First-principles data

Formula  Space group  Case  Functional  Remark  Result
supported Cu_4 cluster on bare GaN(10-10)  -  minimum-energy piled-up or vertical arrangement  r²SCAN+rVV10  -  shortest Cu-Cu distance in the cluster 2.26 Å; d_min to surface N 1.87 Å; total Bader charge of the cluster 0.32 e; μ_spin(cluster), Hirshfeld 0.0 μB; adhesion energy of the cluster to the support, without cluster relaxation energy (positive = attractive) 5.71 eV
a-InGaZnO4 cooled at a rate of 3 × 10¹² K/s  -  In atom (bonded to 5 O; 3.21 Å from the defect) at interstitial H (charge -1; as a hydroxyl; nearest metals Ga at 2.4 Å, Ga at 2.4 Å, Zn at 2.5 Å, In at 3.1 Å and In at 3.2 Å)  r2SCAN meta-GGA  not checked against measurements; a learned potential made the glass; metals trap two of the electrons, and in HSE06 such forms are almost never as stable as charge +1; includes a lasting rearrangement of the glass; without the cell's charged background, about 0.2 eV higher per unit of positive charge; with the core hole its sign may differ  In 1s binding energy shift without final-state effects, relative to the In average in the defect-free film -0.29 eV; In 1s BE shift (initial state only, same atom, defective minus pristine) -0.23 eV
amorphous InGaZnO_x (In/Ga/Zn molar ratio 1/3/2)  -  Ga atom (bonded to 4 O; 3.05 Å from the defect) at interstitial H (charge -1; as a hydroxyl; nearest metals Ga at 2.4 Å, In at 2.7 Å, In at 2.8 Å, Ga at 3.1 Å and Zn at 3.4 Å)  r2SCAN meta-GGA  such values missed their lab check; a learned potential made the glass; metals trap two of the electrons, and in HSE06 such forms are almost never as stable as charge +1  gallium-71 quadrupolar coupling C_Q 10.7 MHz; electric field gradient asymmetry parameter 0.45
zircon-type HfSiO4  -  point defect Sn(Hf), most stable configuration of each charge state  DD-r²SCAN  not checked against measurements  algebraically smallest eigenvalue of P_ij, the elastic dipole tensor, in the -2 charge state with E_F at the valence-band edge (positive if the crystal expands) 27.7 eV; elastic dipole P_mid (intermediate eigenvalue, positive for outward expansion of the crystal), charge -2, E_F = VBM 27.7 eV; largest elastic dipole eigenvalue at charge -2, Fermi energy at the valence-band maximum (positive if the lattice expands) 30.6 eV
SiO2 (amorphous, Si-CH3 coverage 4.1 nm⁻²)  -  S atom (in a molecule with no bond to the surface; bonded to 3 O and C) of intact adsorbed MeSO3H, adsorbate coverage of 0.69 per nm²  r²SCAN+rVV10  one small patch, and a learned potential made the glass  shortest S–O bond length 1.43 Å; longest S–O bond length 1.58 Å; length of the S–C bond 1.77 Å; vertical offset Δz from the highest non-H atom of the pre-adsorption surface -1.0 Å
adsorbate-free Rh(111)  -  O atom (bonded to 3 Rh of the surface) of reacted H2O2 (split into O (on Rh) and H2O (on Rh)), adsorbate coverage of 1.01 per nm²  RPBE ΔSCF on r²SCAN+rVV10 geometries  other products may be lower  O 1s core-level binding energy relative to E_F (calibrated against one experimental peak) 530.16 eV
MgO  Fm-3m  C on O's site, in its lowest form at each charge  DD-r²SCAN  the supercell may bias an open shell's anisotropy; not checked against measurements  algebraically smallest eigenvalue of P_ij, the elastic dipole tensor, in the -1 charge state with E_F at the valence-band edge (positive if the crystal expands) 6.7 eV; elastic dipole P_mid (intermediate eigenvalue, positive for outward expansion of the crystal), charge -1, E_F = VBM 13.0 eV; largest elastic dipole eigenvalue at charge -1, Fermi energy at the valence-band maximum (positive if the lattice expands) 13.0 eV
coherent periodic TiO2/HfO2 multilayer in the anatase structure with (001)-oriented layers  -  alternating 3 and 1 cation planes, zero stress, space group C2  r²SCAN+rVV10  not checked against measurements; its symmetry isn't settled  ⟨Ti–X⟩ bond length 1.955 Å; length of the shortest bond to any titanium atom 1.886 Å; ECoN(Ti) 5.9; largest deviation of Ti from its ideal lattice site 0.15 Å; ⟨Hf–X⟩ bond length 2.040 Å; length of the shortest bond to any hafnium atom 2.002 Å